Simulation summary

| crystal | theory | remark | result |
|---|---|---|---|
| Ru (0001)/ZrC (001) (rock salt type) interface | r²SCAN+rVV10 | - | work of separation 3.42 J/m²; work of adhesion (at most twice the metal's surface energy) 3.42 J/m²; contact angle 86.9 degrees; spacing 1.56 Å |
| film of IrLu on a-ZrO2 | DFT-r2SCAN | a learned potential made the glass; this method failed a lab check: effective work function on HfO₂ | effective work function 3.65 eV |
| film of F-43m CdS (110) on Fd-3m CoAl2O4 (110) | r²SCAN+rVV10 | - | work of separation 1.12 J/m²; shortest distance across 2.32 Å; interface dipole -0.289 eV |
| Dy on GaP(001) | DFT-r2SCAN | - | interface energy -3.96 J/m² |